Calculated properties

We ran r2SCAN on HSE06 geometries on an aluminum–fluorine defect pair (AlHf–FO) in ordered Hf0.5Zr0.5O2 [#7] (polar orthorhombic phase, Hf and Zr in alternate (001) planes, charge -1, spin 1/2, on the O site with 2 Hf and 1 Zr at a mean 2.11 Å, about C1 symmetry, nucleus: O with 2 Zr at 2.13 to 2.18 Å and 2 Hf at 2.13 to 2.29 Å, 2.18 Å from the atom with the most spin) (remark: in a test radical the isotropic part was over 25% off the all-electron value) and found that its isotropic part of the ¹⁷O hyperfine tensor is -12.9 MHz and its electron–nuclear dipolar coupling constant T for ¹⁷O (A∥ = A_iso + 2T) is -5.46 MHz.